{"compound": "V5Ge", "space_group": "P42/mmc", "system": "double counting: fixed, bands: pbesol, kelvin: 600", "method": "PBEsol+DMFT at 600 K with a fixed double counting, paramagnetic", "paramagnetic DMFT band gap [eV]": 0.0, "DMFT mass enhancement": 1.29, "Sommerfeld coefficient γ per formula unit from DMFT [mJ/(mol K²)]": 23.5, "DMFT persistent local moment [μ_B]": 0.25, "DMFT instantaneous local magnetic moment [μ_B]": 1.888}